Formula & Symmetry & Case & Functional & Remark & A_iso(¹⁷⁷Hf) [MHz] & ¹⁷⁷Hf anisotropic hyperfine parameter b (A∥ = a + 2b) [MHz] \\
\hline
monoclinic HfO2 & P21/c & Ca dopant on a Hf site adjacent to a Sn dopant on a Hf site, charge -1, spin 1/2, about C1 symmetry, nucleus: Hf with 7 O at 2.04 to 2.21 Å, 3.14 Å from the atom with the most spin & r2SCAN on HSE06 geometries & this charge is never the stable one; the isotropic part lacks core polarization & -9.28 & -0.45 \\
ordered Hf0.5Zr0.5O2 & Pc & C dopant on an O site adjacent to a C dopant on an O site, polar orthorhombic phase, Hf and Zr in alternate (001) planes, charge +1, spin 1/2, on the O site with 2 Hf and 2 Zr at a mean 2.19 Å and the O site with 2 Hf and 2 Zr at a mean 2.19 Å, about C1 symmetry, nucleus: Hf with 6 O at 2.03 to 2.26 Å and 1 C at 2.43 Å, 2.43 Å from the atom with the most spin & PBEsol on HSE06 geometries & hardly checked against measurements for such a metal; this charge is never the stable one; the isotropic part lacks core polarization & -8.35 & -0.48 \\